Calculated properties

Formula	Space group	Case	Functional	Remark	Result
AgSc3Mg2	P4/mmm	-	optB88-vdW	doubtful: it includes the strain energy of another functional's geometry	E_form -0.12 eV atom⁻¹
AgCoY2 (110) surface	P4/mmm	9.5 Å film	hybrid DFT (HSE06)	doubtful	N(E) within ~0.2 eV of EF 0.527 states/eV per atom
Au4GaSnSb2	I4/mmm	(100) surface, 8.4 Å film	DFT (r2SCAN)	-	N(E) within ~0.2 eV of EF 0.454 states/eV per atom
normal spinel Al2MgO4	-	-	TPSSh	-	theoretical largest spacing between adjacent energy levels near the Fermi level 6.509 eV; theoretical highest occupied to lowest unoccupied eigenvalue gap 6.509 eV
Co6Nb2Ta5	R-3m	-	hybrid DFT (HSE06)	doubtful: it includes the strain energy of another functional's geometry	E_form 0.07 eV atom⁻¹
Co2RhNb8Sb4	I-42m	neutral V_Co, 30-atom cell	DFT (r2SCAN)	-	N(E) within ~0.4 eV of EF 0.724 states/eV per atom
BiSbAs2	R3m	S_As (next to 3 Sb), 1 in 14	DFT (r2SCAN)	-	N(E) within ~0.4 eV of EF 0.266 states/eV per atom
Cd3Zn4O7	Cm	Al substituting for Zn (site 4 of 4), 1 in 8	DFT (r2SCAN)	-	unit-cell edge length a 14.58 Å; lattice parameter b 3.327 Å; c-axis lattice parameter 8.263 Å; mean distance between the dopant and its 4 nearest neighbours 1.796 Å; change in average atomic volume -0.723 %
AgCdGaTe3	Cm	(010) surface, 8.9 Å film	HISS+SOC	doubtful: it includes the strain energy of another functional's geometry	specific surface energy 0.23 J m-2
IrZrAs	P31m	neutral V_As (next to 6 Ir and 3 Zr), 27-atom cell	DFT (r2SCAN)	-	avg. 1NN radial relaxation around the defect (+ outward, − inward) -0.182 Å; largest displacement magnitude among host-lattice atoms 0.462 Å
ordered ScTiSi0.5Ge0.5	Imma	-	DFT (r2SCAN)	-	mass density 4.316 g cm⁻³; mean NN distance 2.741 Å; unit-cell edge length a 5.510 Å; lattice parameter b 5.510 Å; c-axis lattice parameter 14.51 Å; average distance between Si and its 9 nearest neighbours 2.774 Å
PbNa2GeCl6	R3	-	PET-OMAD-S (machine-learned potential)	-	G_VRH 6.44 GPa; Hill-averaged Young's modulus 17.13 GPa; C11 23.88 GPa; C12 12.46 GPa; C13 13.56 GPa; C33 23.87 GPa
Mg3Zn3S2Te4	P1	Cu substituting for Mg (next to 2 S and 2 Te), 1 in 9	AM05	-	net spin magnetisation per cell 1 Bohr magnetons; max. atomic spin moment ms 0.246 Bohr magnetons
SrMg2Ag4	-	(100) film, about 11 Å thick (on the ordered crystal's own axes)	DFT (PBEsol)	doubtful	N(E) within ~0.2 eV of EF 0.446 states/eV per atom
In2PtSc (001) surface	Cmcm	15.1 Å film	DFT (PBEsol)	-	N(E) within ~0.2 eV of EF 0.517 states/eV per atom
Ga5IrZr3 (10-10) surface	P-62m	23.0 Å film	DFT (PBEsol)	-	N(E) within ~0.2 eV of EF 0.377 states/eV per atom